Calculated properties

At the rev-vdW-DF2//r2SCAN+rVV10 level, the reaction H2O(g) → OH* + H* (dissociative adsorption) at neighbouring atoms of two dimers in one row (bare Si and bare Si) on unpassivated, adsorbate-free Si(001) surface, 2×1 (lateral cell area of 2.36 nm²) (remark: not checked against measurements) shows a precursor-state adsorption energy before reaction (negative = bound) of -0.79 eV. According to HSE06-D3(BJ)//r2SCAN+rVV10 with a ωB97M-V cluster correction, the etch step (*O)2SiF2 + PF3(g) → (*O)SiF3 + *OPF2 (PF3 breaking the Si-O back bond; once the site has reacted with 1 HF) on hydroxylated α-cristobalite SiO2(101) (4.9 OH/nm², single silanols) (1.63 nm² slab model) (remark: not checked against measurements) has an adsorption energy of the pre-reaction complex (negative if exothermic) of -0.28 eV and a product energy relative to the separated reactants of 0.42 eV.